Simulation summary

| Crystal | Space group | System | Theory | Remark | Energy of formation [eV] |
|---|---|---|---|---|---|
| Ca2Au3InAl4 | P-4m2 | neutral In-on-Ca antisite, 30-atom cell, from the pure elements | PET-OMat-S (machine-learned potential) | - | 2.15 |
| TaNb2WSe8 | Pmm2 | neutral missing Se atom (next to 1 Nb and 2 Ta), 24-atom cell, from the pure elements | r²SCAN+D3(BJ) | - | 2.49 |
| Mn2Fe4PdNi5 | P2/m | neutral missing Fe atom (next to 2 Fe, 2 Mn and 8 Ni), 24-atom cell, from the pure elements | PET-OMat-S (machine-learned potential) | - | 1.51 |
| antiperovskite Ca3TlN | - | neutral Ca antisite on the Tl site, 40-atom cell, from the pure elements | optB88-vdW | doubtful: it includes the strain energy of another functional's geometry | 1.63 |
| MgLaPt | P31m | neutral missing Mg atom, 27-atom cell, from the pure elements | DFT-PBEsol | - | 1.43 |
| In2Ga2SeTe3 | P3m1 | neutral missing Te atom (site 1 of 3), 32-atom cell, from the pure elements | MS1 | doubtful: it includes the strain energy of another functional's geometry | 2.02 |
| ZrSiC2 | P3m1 | neutral Li interstitial, 36-atom cell, from the pure elements | WC | doubtful: it includes the strain energy of another functional's geometry | 0.50 |
| In2GaSb3 | Cm | neutral Sb interstitial, 30-atom cell, from the pure elements | DFT-PBEsol | doubtful | 2.06 |
| LaCuGa | P31m | neutral missing Ga atom, 27-atom cell, from the pure elements | N12 | doubtful: it includes the strain energy of another functional's geometry | 2.40 |
| PdGa5 | I4/mcm | neutral Ga antisite on the Pd site, 24-atom cell, Pd-rich | DFT-r2SCAN | doubtful | 2.83 |
| ZrTi2In5 | I4/mmm | neutral Ti vacancy, 32-atom cell, from the pure elements | PET-MAD-S 1.6 (machine-learned potential) | - | 0.89 |
| Cs2NaVI6 | P-3m1 | neutral Na interstitial, 30-atom cell, from the pure elements | PET-OMat-S (machine-learned potential) | - | -1.42 |
| MgCdZn2O4 | I-4 | neutral Zn antisite on the Cd site, 32-atom cell, from the pure elements | r²SCAN+rVV10 | doubtful: it includes the strain energy of another functional's geometry | -0.76 |
| Ca4InSb | P4/mmm | neutral In vacancy, 24-atom cell, from the pure elements | DFT-PBEsol | - | 2.29 |
| TiRh6Al5 | Cmmm | neutral Rh vacancy (next to 7 Al and 1 Ti), 36-atom cell, from the pure elements | DFT-r2SCAN | - | 1.91 |
| HfZrTaS6 | P312 | neutral missing S atom, 27-atom cell, from the pure elements | SevenNet-0 (machine-learned potential) | doubtful: it includes the strain energy of another functional's geometry | 2.49 |
| Ga7BAs4Sb4 | P1 | neutral As antisite on the Sb site (site 2 of 4), 32-atom cell, from the pure elements | DFT-r2SCAN | - | -0.36 |
| BaSrPd2Ga2 | P-3m1 | neutral missing Ga atom, 24-atom cell, from the pure elements | DFT-r2SCAN | - | 1.14 |
| MgFe2Pd9 | P4/mmm | neutral Pd vacancy (site 1 of 4), 48-atom cell, from the pure elements | OFR2 | doubtful: it includes the strain energy of another functional's geometry | 1.52 |
| ordered W2.5Mo0.5Al | P-4m2 | neutral missing Mo atom, 32-atom cell, from the pure elements | optB86b-vdW | doubtful: it includes the strain energy of another functional's geometry | 3.62 |
| RaB2SnO6 | R-3 | neutral B interstitial, 40-atom cell, from the pure elements | r²SCAN+D3(BJ)-ATM | doubtful: the cell's symmetry or starting geometry may have kept it from a lower structure | 7.22 |
| TiVAl2 | I4/mmm | neutral Ti antisite on the vanadium site, 36-atom cell, from the pure elements | DFT-PBEsol | - | -0.35 |
| MgIn2SnO6 | R3 | neutral Mg antisite on the In site (site 2 of 2), 40-atom cell, from the pure elements | LAK | doubtful: it includes the strain energy of another functional's geometry | 0.35 |
| MgSn2HgSe4 | P2/m | neutral missing Sn atom (site 1 of 2), 32-atom cell, from the pure elements | DFT-r2SCAN | - | 0.41 |
| Ta2NbWS8 | P3m1 | neutral Nb vacancy, 48-atom cell, from the pure elements | r²SCAN+rVV10 | - | 6.05 |
| Ta5W5Mo2 | C2/m | neutral missing Ta atom (next to 2 Mo, 2 Ta and 4 W), 36-atom cell, from the pure elements | DFT-HSE06 | doubtful: it includes the strain energy of another functional's geometry | 4.50 |
| Sr2MnGaO5 | Ima2 | neutral Cu interstitial, 36-atom cell, from the pure elements | DFT-r2SCAN | - | 2.14 |
| ordered Ga0.2Al0.8N | Cm | neutral missing N atom (site 2 of 5), 50-atom cell, from the pure elements | DFT-PBEsol | - | 4.68 |
| Pb4Cd3SnSe8 | Pm | neutral Li interstitial, 32-atom cell, from the pure elements | DFT-PBEsol | - | -0.50 |
| CuTi2Bi3 | P-4m2 | neutral Bi antisite on the Ti site, 24-atom cell, from the pure elements | rMS-RPBEl | doubtful: it includes the strain energy of another functional's geometry | 1.40 |
| TiCuSb | I4/mmm | neutral Cu interstitial, 30-atom cell, from the pure elements | BEEF-vdW | doubtful: it includes the strain energy of another functional's geometry | 1.71 |
| Sr2CuSi | R3m | neutral missing Sr atom (site 2 of 2), 28-atom cell, from the pure elements | OFR2 | doubtful: it includes the strain energy of another functional's geometry | 2.24 |